DFT results

LAK gives KAlSi (P6_3/mmc) a mass per unit volume of 1.85 g cm⁻³.